Calculated properties

formula; space group; method; result
Ag₃PO₄ (silver orthophosphate); C2/c, no. 15; r²SCAN; "second-order elastic constant C11 80.5 GPa; second-order elastic constant C12 71.8 GPa; second-order elastic constant C13 76.2 GPa; second-order elastic constant C22 111 GPa; second-order elastic constant C23 92.7 GPa; second-order elastic constant C33 130 GPa"
K3Ac3PaS8; R-3m; r2SCAN+rVV10; "minimum protactinium–sulfur bond distance d_min 2.76 Å; minimum actinium–sulfur bond distance d_min 2.98 Å; minimum potassium–sulfur bond distance d_min 3.24 Å"
MgCo3P2; C2/m; r²SCAN; "reflectance at 450 nm 47 %; reflectance at 550 nm 49 %; reflectance at 633 nm 53 %; reflectance at 650 nm 53 %"
Ti₃CS; Cmcm, no. 63; r²SCAN; "reflectance at 450 nm 45 %; reflectance at 550 nm 53 %; reflectance at 633 nm 55 %; reflectance at 650 nm 55 %"
Ir₂La₄F; Fd3̄m, no. 227; r²SCAN; "mean Bader atomic volume of lanthanum 29.4 Å³; mean Bader atomic volume of iridium 34.3 Å³; mean Bader atomic volume of fluorine 16.2 Å³"
WCs₂Cl₄F₂; C2/m, no. 12; HSE06; calculated direct band gap 1.87 eV
Al₂VO₇B₂; R32, no. 155; r2SCAN+U; spacing between the uppermost valence band and the next one of like spin 0.03 eV
Rb₂BiWO₈P; Ibca, no. 73; r2SCAN shifted to the HSE06 gap; "RI (long-wavelength limit) 1.79; ε_inf 3.19; n at 589 nm 1.82; Δn (long-wavelength limit) 0.033; Δn(589 nm) 0.035; Abbe value 37"